{"compound": "H-terminated Si(001)-(2×1)", "system": "neutral As atom on Si's site, surface cell area 2.36 nm²", "method": "r2SCAN+rVV10", "average As–host bond length in the topmost atomic layer [Å]": 2.43, "average As–host bond length for As in the second atomic layer [Å]": 2.44, "mean length of the As atom's bonds to the host (in the third atomic layer (between the dimer rows)) [Å]": 2.46, "mean length of the As atom's bonds to the host (in the third atomic layer (under a dimer row)) [Å]": 2.41, "mean length of the As atom's bonds to the host (in the fourth atomic layer (between the dimer rows)) [Å]": 2.46, "mean length of the As atom's bonds to the host (in the fourth atomic layer (under a dimer row)) [Å]": 2.41}